DFT results

amorphous ternary oxide containing indium and gallium in a mole ratio of 1 to 5, O atom (neighbours Ga at 1.93 Å (which has 4 O), Ga at 1.96 Å (4 O), Ga at 2.00 Å (5 O); 1.98 Å from the defect) at an O vacancy (charge +2; the missing O was bonded to 3 Ga; nearest metals Ga at 1.8 Å, Ga at 2.0 Å, Ga at 2.3 Å, Ga at 2.5 Å and Ga at 3.2 Å) | r²SCAN with half a core hole (remark: such values missed their lab check; a learned potential made the glass; includes a lasting rearrangement of the glass) | shift in the O K-edge absorption threshold with respect to the same atom without the defect -0.28 eV | O K-edge XAS centroid shift vs. the same atom in the defect-free structure -0.97 eV